Within PBEsol, Nb4PdPt5 [Cmmm] is found to have an E_form of -0.57 eV per atom.
NbVMo2B4 [Amm2] was studied in HSE06 (remark: doubtful: it includes the strain energy of another functional's geometry), where its E_form equals -0.75 eV per atom.